Task: estimate the r2SCAN on r2SCAN+rVV10 geometries result for one Xe atom in amorphous TiSi2O6 (remark: not checked against measurements; a learned potential made the glass; in some cells counted from a lower form of the glass).
Answer: migration barrier from the lowest-energy site to the highest saddle point on the most favorable path through the glass, median across 5 simulation cells 2.95 eV

Task: estimate the r2SCAN on r2SCAN+rVV10 geometries result for one Ne atom in amorphous LaAlO3 (remark: not checked against measurements; a learned potential made the glass; in some cells the top is approximate, as no saddle converged, or a structure isn't fully relaxed, or a lower site may be missing).
Answer: migration barrier from the lowest-energy site to the highest saddle point on the most favorable path through the glass, median across 5 simulation cells 1.53 eV